Simulation summary

Calculations on Pt2AuAl2 (P4/mbm) with DFT-r2SCAN yield a wavelength of the dip in R(λ) of 730 nm and a reflectance R(λ_dip) of 50 %.